{"formula": "BaIrSc", "sg": "P4/nmm", "xc": "r²SCAN", "ρ [g/cm^3]": 6.88, "atomisation energy per atom [eV atom⁻¹]": 5.01, "total density of states (TDOS) at EF [per eV per atom]": 0.35}